When Ca3AsBrCl2 (P4/mmm) is calculated with GAM, the bulk elastic modulus is 35 GPa. When CsRbZnTe (I-4m2) is calculated with r²SCAN, the highest zone-center phonon frequency of the computed cell is 79.41 1/cm.